Computed values

CuV2Se4 (Pm)
functional: DFT-r2SCAN
remark: metallic, and in good metals electrons carry most of the heat
bulk over shear modulus: 2.16
longitudinal sound speed: 4.20 km/s
transverse sound speed: 2.25 km/s
mean sound speed: 2.51 km/s
Debye temperature: 275 K
minimum lattice thermal conductivity: 0.65 W/(m K)

Li16Nb2ON8 (R-3)
functional: DFT-r2SCAN
quadrupole coupling size (O): 0.515 MHz
highest NQR line (O): 0.155 MHz

cubic SnMg3N (Pm-3m)
functional: DFT-r2SCAN
unscreened plasma energy of free electrons: 4.47 eV
lowest plasmon: 13.83 eV
sunlight absorbed by an opaque piece: 48 %
daylight through a 10 nm film: 57 %
mean interband ε2 from 800 to 2500 nm: 20

tetragonal PuOBr (P4/nmm)
functional: r2SCAN+U
other spins edge below the valence band top: 2.25 eV
other spins edge above the conduction band bottom: 1.21 eV

trigonal Zr6O (P-31c)
functional: DFT-r2SCAN
nearest neighbours (Zr–O): 2.28 Å

tetragonal MnRb2I2Cl4 (I4/mmm)
functional: DFT-HSE06
calculated least direct gap: 1.17 eV

trigonal AlFeTeO6 (P-31c)
functional: r2SCAN+U shifted to the HSE06 gap
refractive index at long wavelengths: 2.02
electronic permittivity: 4.10
refractive index at 589 nm: 2.09
birefringence at long wavelengths: 0.023
birefringence at 589 nm: 0.008
Abbe number: 19

monoclinic Sc2BiNa3Se6 (C2/m)
functional: DFT-r2SCAN
quadrupole coupling size (Sc): 0.528 MHz
highest NQR line (Sc): 0.107 MHz

tetragonal GaRh5Ti2B2 (P4/mbm)
functional: DFT-r2SCAN
mean Bader charge (Ti): 1.54 e
mean Bader charge (Rh): -0.67 e
mean Bader charge (Ga): 0.48 e
mean Bader charge (B): -0.09 e

K2HfSb2O6 (P-3m1)
functional: r2SCAN + SOC
r2SCAN gap with the coupling: 3.27 eV

monoclinic Ga2RuY2 (C2/m)
functional: DFT-r2SCAN
reflectance (450 nm): 44 %
reflectance (550 nm): 51 %
reflectance (633 nm): 52 %
reflectance (650 nm): 54 %

tetragonal InRh5Ca2As2 (P4/mbm)
functional: DFT-r2SCAN
states at the Fermi level: 0.29 per eV per atom